Calculated properties

* a 3-atom Mg cluster on Ru(0001), lowest form found, unreacted with the surface: DFT-PBEsol (remark: the same calculation in r2SCAN+rVV10 missed its lab check; a much lower form may have been missed; the program warned about an electronic state; the heaped form may be barely stable, or a saddle) binding energy per atom against isolated adatoms (positive if bound) -0.10 eV, energy to detach one atom as an isolated adatom -0.18 eV, energy per atom relative to the bulk metal -0.78 eV, binding energy per atom against free atoms (positive if bound) 2.50 eV
* a 3-atom Sn cluster on Pt(111), lowest form found, unreacted with the surface: DFT-PBEsol (remark: the same calculation in r2SCAN+rVV10 missed its lab check) binding energy per atom against isolated adatoms (positive if bound) -0.18 eV, energy to detach one atom as an isolated adatom -0.31 eV
* Mg_3/θ-TaN(0001) with 1 ML NH occupying the next N sites, most stable configuration found, no reaction with the surface: RPBE (remark: the same calculation in r2SCAN+rVV10 missed its lab check; rests on an intact structure that is metastable against reacting with the surface; an idealized termination) binding energy per atom against isolated adatoms (positive if bound) -0.16 eV, energy to detach one atom as an isolated adatom -0.37 eV, energy per atom relative to the bulk metal 0.45 eV, binding energy per atom against free atoms (positive if bound) 0.89 eV
* Mg_5 on hydroxylated m-HfO₂(1̄11) (2.3 terminal and 2.3 bridging OH groups per nm²), most stable configuration found, no reaction with the surface: DFT-PBEsol (remark: the same calculation in r2SCAN+rVV10 missed its lab check) binding energy per atom against isolated adatoms (positive if bound) 0.36 eV, energy per atom relative to the bulk metal 0.70 eV, binding energy per atom against free atoms (positive if bound) 1.01 eV, energy to split into adsorbed clusters of 3 and 2 atoms 0.47 eV
* adsorbed silver cluster of 5 atoms on clean RuO₂(110), most stable configuration found, no reaction with the surface: r²SCAN+rVV10 (remark: this method missed its lab check; the slab's magnetism may be an artefact) binding energy per atom against isolated adatoms (positive if bound) 0.84 eV, energy to detach one atom as an isolated adatom 1.03 eV, energy per atom relative to the bulk metal 0.62 eV, binding energy per atom against free atoms (positive if bound) 2.55 eV, energy to split into adsorbed clusters of 3 and 2 atoms 0.86 eV
* cluster of 2 rhenium atoms on adsorbate-free CoSi₂(111) whose surface is a Si-Co-Si trilayer, most stable configuration found, no reaction with the surface: r²SCAN+rVV10 (remark: this method missed its lab check; rests on an intact structure that is metastable against reacting with the surface) binding energy per atom against isolated adatoms (positive if bound) -1.90 eV, energy to detach one atom as an isolated adatom -3.80 eV, energy per atom relative to the bulk metal 2.38 eV, binding energy per atom against free atoms (positive if bound) 5.58 eV
* 4-atom Sb nanocluster on adsorbate-free beta-Si₃N₄(0001), most stable configuration found, no reaction with the surface: HSE06+D3(BJ)//r²SCAN+rVV10 (remark: the same calculation in r2SCAN+rVV10 missed its lab check; the surface is metastable, as it has a lower form) binding energy per atom against isolated adatoms (positive if bound) 0.99 eV, binding energy per atom against free atoms (positive if bound) 4.23 eV, energy to split into adsorbed clusters of 2 and 2 atoms 0.92 eV
* Pt_2 on a bare (110)-oriented rutile TiO₂ substrate, most stable configuration found, no reaction with the surface: r²SCAN+rVV10 (remark: this method missed its lab check; depends on the slab's thickness) binding energy per atom against isolated adatoms (positive if bound) 0.86 eV, energy to detach one atom as an isolated adatom 1.73 eV, energy per atom relative to the bulk metal 2.67 eV, binding energy per atom against free atoms (positive if bound) 3.44 eV
* adsorbed indium cluster of 5 atoms on clean InP(110), most stable configuration found, no reaction with the surface: DFT-PBEsol (remark: the same calculation in r2SCAN+rVV10 missed its lab check; the flat form isn't level) binding energy per atom against isolated adatoms (positive if bound) 0.35 eV, energy to detach one atom as an isolated adatom 0.48 eV, binding energy per atom against free atoms (positive if bound) 2.48 eV, energy to split into adsorbed clusters of 3 and 2 atoms 0.66 eV
* a 2-atom Mn cluster on bare RuAl(110), lowest form found, unreacted with the surface: r²SCAN+rVV10 (remark: this method missed its lab check; the program warned about an electronic state; the slab's magnetism may be an artefact) binding energy per atom against isolated adatoms (positive if bound) 0.12 eV, energy to detach one atom as an isolated adatom 0.23 eV, binding energy per atom against free atoms (positive if bound) 3.61 eV
* a 2-atom Mn cluster on monolayer MoSe2, lowest form found, unreacted with the surface: DFT-PBEsol (remark: the same calculation in r2SCAN+rVV10 missed its lab check; rests on an intact structure that is metastable against reacting with the surface) binding energy per atom against isolated adatoms (positive if bound) 0.39 eV, energy to detach one atom as an isolated adatom 0.77 eV, binding energy per atom against free atoms (positive if bound) 1.48 eV
* Al_4 cluster on the bare buckled-dimer Ge(100) surface in its p(2×2) cell, most stable configuration found, no reaction with the surface: DFT-PBEsol (remark: the same calculation in r2SCAN+rVV10 missed its lab check; the intact adatom is only metastable) binding energy per atom against isolated adatoms (positive if bound) 0.52 eV
* Nb_5 cluster supported on a WS₂ monolayer, most stable configuration found, no reaction with the surface: DFT-PBEsol (remark: the same calculation in r2SCAN+rVV10 missed its lab check; the intact adatom is only metastable) binding energy per atom against isolated adatoms (positive if bound) 2.56 eV, energy to detach one atom as an isolated adatom 3.47 eV
* 3-atom Re cluster adsorbed on H-passivated Si(100)-2×1, one H bonded to every dimer atom, most stable structure found, including reactions with the surface: DFT-PBEsol (remark: the same calculation in r2SCAN+rVV10 missed its lab check; an atom lies within the surface; may include a change of the surface itself; it reacts with the surface, and a lower structure may well be missing) binding energy per atom against isolated adatoms (positive if bound) 0.59 eV
* a 4-atom Re cluster on bare TaC(100), lowest form found, unreacted with the surface: RPBE (remark: the same calculation in r2SCAN+rVV10 missed its lab check) binding energy per atom against isolated adatoms (positive if bound) 1.80 eV, energy to detach one atom as an isolated adatom 3.20 eV, energy per atom relative to the bulk metal 1.62 eV, binding energy per atom against free atoms (positive if bound) 5.43 eV, energy to split into adsorbed clusters of 2 and 2 atoms 3.23 eV
* a 4-atom Sn cluster on W(110), with half a layer of O in threefold hollows (2×1), lowest form found, unreacted with the surface: DFT-PBEsol (remark: the same calculation in r2SCAN+rVV10 missed its lab check; a larger cell may hold a lower, longer shape; the flat form isn't level) binding energy per atom against isolated adatoms (positive if bound) -0.09 eV, energy to detach one atom as an isolated adatom -0.40 eV, energy to split into adsorbed clusters of 2 and 2 atoms -0.52 eV
* Mn_n cluster (n = 2) adsorbed on a 1T-phase HfS₂ monolayer, most stable configuration found, no reaction with the surface: r²SCAN+rVV10 (remark: this method missed its lab check) binding energy per atom against isolated adatoms (positive if bound) -0.30 eV, energy to detach one atom as an isolated adatom -0.59 eV, binding energy per atom against free atoms (positive if bound) 2.10 eV
* Sn 4-atom cluster supported on TiN(111) with a complete O layer occupying the next layer of N sites, most stable configuration found, no reaction with the surface: r²SCAN+rVV10 (remark: this method missed its lab check; an idealized termination) binding energy per atom against isolated adatoms (positive if bound) -0.02 eV, energy to detach one atom as an isolated adatom 0.74 eV, binding energy per atom against free atoms (positive if bound) 2.96 eV, energy to split into adsorbed clusters of 2 and 2 atoms 1.44 eV
* a 4-atom In cluster on Ir(111), lowest form found, unreacted with the surface: DFT-PBEsol (remark: the same calculation in r2SCAN+rVV10 missed its lab check; a larger cell may hold a lower, longer shape) binding energy per atom against isolated adatoms (positive if bound) 0.08 eV, energy to detach one atom as an isolated adatom 0.09 eV, binding energy per atom against free atoms (positive if bound) 3.67 eV, energy to split into adsorbed clusters of 2 and 2 atoms 0.22 eV
* cluster of 2 Mg atoms on the clean W termination of WC(0001), most stable configuration found, no reaction with the surface: DFT-PBEsol (remark: the same calculation in r2SCAN+rVV10 missed its lab check) binding energy per atom against isolated adatoms (positive if bound) 0.13 eV, energy to detach one atom as an isolated adatom 0.26 eV, energy per atom relative to the bulk metal -0.23 eV, binding energy per atom against free atoms (positive if bound) 1.95 eV
* Al_2 cluster on α-cristobalite SiO₂(101) (2.4 OSiMe3/nm², 2.4 OH/nm²), most stable configuration found, no reaction with the surface: rev-vdW-DF2 (remark: the same calculation in r2SCAN+rVV10 missed its lab check; may include a change of the surface itself; an atom lies within the surface; includes the cost of raising sunken adatoms to the surface) binding energy per atom against isolated adatoms (positive if bound) 0.29 eV, energy to detach one atom as an isolated adatom 0.57 eV
* 3-atom Mg nanocluster on ML h-BN, most stable configuration found, no reaction with the surface: DFT-PBEsol (remark: the same calculation in r2SCAN+rVV10 missed its lab check) binding energy per atom against isolated adatoms (positive if bound) 0.23 eV, energy to detach one atom as an isolated adatom 0.52 eV, energy per atom relative to the bulk metal 1.42 eV, binding energy per atom against free atoms (positive if bound) 0.30 eV
* a 6-atom Zn cluster on bare ZrN(100), lowest form found, unreacted with the surface: DFT-PBEsol (remark: the same calculation in r2SCAN+rVV10 missed its lab check; a larger cell may hold a lower, longer shape; the flat form isn't level) binding energy per atom against isolated adatoms (positive if bound) 0.40 eV, energy to detach one atom as an isolated adatom 0.59 eV, energy per atom relative to the bulk metal 0.48 eV, binding energy per atom against free atoms (positive if bound) 1.10 eV, energy to split into adsorbed clusters of 4 and 2 atoms 0.83 eV, energy to split into adsorbed clusters of 3 and 3 atoms 1.01 eV
* a 6-atom Fe cluster on bare GaN(10-10), lowest form found, unreacted with the surface: HSE06+D3(BJ)//r²SCAN+rVV10 (remark: the same calculation in r2SCAN+rVV10 missed its lab check; the intact adatom is only metastable; a larger cell may hold a lower, longer shape; the flat form isn't level) binding energy per atom against isolated adatoms (positive if bound) 0.35 eV